## LaO3Y [P2/c]
PBEsol results
⟨d_NN⟩ (Y site, 6-fold coordination): 2.312 Å